First-principles data

We ran HSE06 on HfTaRh6 [P4/mmm, tetragonal] and found that its DOS within ~0.2 eV of EF is 0.408 states/eV per atom.
We ran r²SCAN on L12 Mn3Pt [Pm-3m, cubic] (+1.2% strain applied along the [110] axis) and found that its net magnetic moment μ is 3.09 μ_B/atom.
When LaScTa2O8 [C2, monoclinic] (-2% equibiaxial strain in (100)) is calculated with RS-DDH, the theoretical VBM–CBM gap is 5.82 eV.
When Ba2Al2Se5 [P-3m1] is calculated with DD-r²SCANH, the theoretical smallest direct gap is 3.264 eV.
We ran LDA on Mg2ZrPd [P4/mmm, tetragonal] (remark: doubtful) and found that its mean carrier speed at the Fermi energy is 3.609 10⁵ m/s.
We ran PBEsol on LiCuGa2Se4 [I-42m, tetragonal] and found that its CBM effective mass is 0.10 m_0.
When CaLaPd2Sb2 [P-3m1] is calculated with PBEsol+U, the cell volume per atom is 24.0 Å³ per atom.
When CdBe5S5Se [P3m1, trigonal] is calculated with PBEsol, the directional harmonic mean hole mass ⟨1/mh*⟩⁻¹ is 0.652 m_0, the modulus of rigidity (Hill average) is 47.79 GPa, the isotropic Young's modulus in the Voigt–Reuss–Hill (VRH) scheme is 120.5 GPa, the elastic stiffness c11 is 147.1 GPa and the elastic stiffness c12 is 50.48 GPa.